DFT results

Task: estimate the r2SCAN result for an O atom (bonded to 1 Ga and 2 Zn; 2.81 Å from the defect) at an O vacancy (charge 0; the missing O was bonded to 2 Ga and 1 Zn; nearest metals Ga at 2.1 Å, Ga at 2.4 Å, Zn at 2.6 Å, In at 3.6 Å and In at 3.6 Å) in a-InGaZnO4 (low density, 4.75 g/cc) (remark: such values missed their lab check; a learned potential made the glass).
Answer: NQCC C_Q for ¹⁷O -4.27 MHz and ηQ 0.69

Task: estimate the LAK on r²SCAN geometries result for an O atom (bonded to 2 Ga and 1 Zn; 2.65 Å from the defect) at interstitial H (charge -1; as H on metal; nearest metals Ga at 1.6 Å, Ga at 2.1 Å, Ga at 2.9 Å, Zn at 3.1 Å and Zn at 3.2 Å) in amorphous GaZnO_x (Ga/Zn = 2/1) (remark: such values missed their lab check; a learned potential made the glass; usually not the lowest form at this charge; includes a lasting rearrangement of the glass).
Answer: NQCC C_Q for ¹⁷O 5.25 MHz

Q: What does LAK on r²SCAN geometries give for an O atom (bonded to 2 Ga and 1 Zn; 3.64 Å from the defect) at interstitial H (charge +1; as a hydroxyl; nearest metals Ga at 2.4 Å, Zn at 2.5 Å, Zn at 2.8 Å, Zn at 2.9 Å and Zn at 2.9 Å) in amorphous In-Ga-Zn oxide (In:Ga:Zn = 1:3:2) (remark: such values missed their lab check; a learned potential made the glass)?
A: The NQCC C_Q for ¹⁷O is 4.62 MHz.

Task: estimate the LAK on r²SCAN geometries result for an O atom (bonded to 3 In and 1 Ga; to 2 In and 1 Zn without the defect; 3.95 Å from the defect) at interstitial H (charge -1; as a hydroxyl; nearest metals In at 2.6 Å, In at 2.7 Å, In at 3.0 Å, In at 3.0 Å and In at 3.1 Å) in amorphous In-Ga-Zn-O (In:Ga:Zn = 3:1:2) (remark: such values missed their lab check; a learned potential made the glass; the structure isn't a minimum in HSE06; it may ionize in a larger cell; metals trap two of the electrons, and in HSE06 such forms are almost never as stable as charge +1; includes a lasting rearrangement of the glass).
Answer: NQCC C_Q for ¹⁷O -2.86 MHz

Task: estimate the LAK on r²SCAN geometries result for an O atom (bonded to 2 In and 2 Zn; 3.93 Å from the defect) at interstitial H (charge -1; as a hydroxyl; nearest metals Ga at 2.2 Å, Zn at 2.2 Å, Ga at 2.5 Å, Zn at 2.6 Å and In at 3.1 Å) in amorphous In-Ga-Zn-O (In:Ga:Zn = 4:2:3) (remark: such values missed their lab check; a learned potential made the glass; metals trap two of the electrons, and in HSE06 such forms are almost never as stable as charge +1; includes a lasting rearrangement of the glass).
Answer: NQCC C_Q for ¹⁷O 2.64 MHz

Q: What does r2SCAN give for an O atom (bonded to 1 In and 3 Zn; 3.43 Å from the defect) at interstitial H (charge -1; as a hydroxyl; nearest metals Ga at 2.3 Å, Zn at 2.4 Å, Zn at 2.5 Å, Zn at 2.5 Å and In at 3.1 Å) in amorphous In-Ga-Zn oxide (In:Ga:Zn = 1:1:2) (remark: such values missed their lab check; a learned potential made the glass; it may ionize in a larger cell; metals trap two of the electrons, and in HSE06 such forms are almost never as stable as charge +1)?
A: The NQCC C_Q for ¹⁷O is -2.04 MHz and the ηQ is 0.89.